Simulation summary

According to PBEsol, TiN: the TiN(001) surface with 1 C, 1 O and 2 H added, and 1 Ti removed, structure e1f9be has a total energy change from the initial state of -0.56 eV.
According to r2SCAN+rVV10, Cs5Ca2Sn2Cl13 (space group I4mm) has an atomic volume of 33.4 Å3/atom.
According to r2SCAN+rVV10, TlPb₂Se₆ (space group No. 140) has an atomic volume of 27.4 Å3/atom.
According to r2SCAN, CsBr2F (space group P-6m2) has a formation energy of -1.46 eV/atom.
At the r2SCAN level, the (112) surface of Li2BeO2 (space group I-42d) shows an E_surf of 0.92 J/m^2.
According to r2SCAN+rVV10, CsMgPt₅Bi₂(001) surface (space group No. 38) (alternative termination) has an E_surf of 0.46 J/m^2.
At the PBEsol level, Si: silicon with 1 C and 1 Si added, in charge state +2, structure 9797e8 shows a total energy change from the initial state of -0.34 eV.
According to r2SCAN, La₄Ni₂ZnSn (space group No. 140) (remark: the magnetic order is undecided) has a net magnetization of 0.03 μB/atom.
According to r2SCAN+rVV10, ScGa₃P₄ (space group No. 121) has a net magnetization of 0.00 μB/atom.
According to r2SCAN, NaAgSc2O4 (space group P-3m1) has a computed band-gap energy of 3.20 eV.
At the r2SCAN+rVV10 level, ZrZn (space group No. 221) shows a net magnetization of 0.00 μB/atom.
When MgTl (Pm-3m) is measured, the formation enthalpy is -0.26 eV/atom (298 K). According to r2SCAN, B2 MgTl (space group No. 221) has a formation energy of -0.03 eV/atom.
At the r2SCAN level, CaScGe (space group No. 139) shows an atomic volume of 24.7 Å3/atom.
According to an independent-particle absorption spectrum (r2SCAN, shifted to HSE06's gap), ZrSiO₄ (space group No. 141) (gap: HSE06, wavelength: 193, thickness: 500) has a V-number of 51.5.
According to r2SCAN+rVV10, CaSiSe3 (space group P21/c) has a mass per unit volume of 3.80 g/cm3 and a cohesive energy per atom of 4.20 eV/atom.
According to r2SCAN, LiMgAlO₃ (space group No. 44) has a computed band-gap energy of 6.11 eV.